{"formula": "Mg2IrSi", "sg": "P6_3/mmc, hexagonal", "case": "ion: Mg, by: vacancy, directions: 1", "xc": "a learned potential (on structures that it relaxed and DFT didn't)", "Em(V_Mg) along the lowest-barrier path (MLIP) [eV]": 0.09}
{"formula": "Bi4GeTe4", "sg": "P-3m1, trigonal", "xc": "r2SCAN+D4", "mass density [g cm⁻³]": 7.86, "electronic density of states at the Fermi level N(EF) [per eV per atom]": 0.028}